Calculated properties

Calculations on a surface Mg atom (bonded to 5 O, and to N of the adsorbate; 0.2 Å above the adsorbate-free surface's top heavy atom; one of 3 alike) beside intact adsorbed Hf(NMe2)4 on bare MgO(100) (coverage 0.71 per nm²) with r2SCAN on r2SCAN+rVV10 geometries yield an atoms-in-molecules (AIM) charge on Mg in the ground state of 1.68 e, a Q_Bader of Mg (final state, incl. core-hole charge) of 2.25 e and a spread of initial-state Mg 2p3/2 binding-energy shifts over like sites (maximum minus minimum) of 0.07 eV.
Calculations on a Mg atom (bonded to 5 C, and to 2 Ni and Al of the surface) of intact adsorbed MgCp2 on bare NiAl (110) substrate (adsorbed at a surface density of 1.08 × 10¹⁴ per cm²) with r2SCAN on r2SCAN+rVV10 geometries (remark: partly dissociated, with a bond stretched by over 18%) yield an atoms-in-molecules (AIM) charge on Mg in the ground state of 1.58 e, a Q_Bader of Mg (final state, incl. core-hole charge) of 1.27 e and a ΔN_Bader of the adsorbate (core-hole state minus ground state, overestimates charge transfer) of 1.22.